First-principles data

We ran r2SCAN+rVV10 on tetragonal ZnAl2Se4 (100)/cubic GaP (100) and found that its work of separation is 0.66 J/m^2, its shortest distance across the interface is 2.51 Å and its interface dipole potential is 0.23 eV.

We ran r2SCAN+rVV10 on cubic HoTe (100)/tetragonal TiAlN2 (001) [rock salt (100)] and found that its work of separation is 1.12 J/m^2, its shortest distance across the interface is 2.67 Å and its contact potential difference (CPD) is 1.58 eV.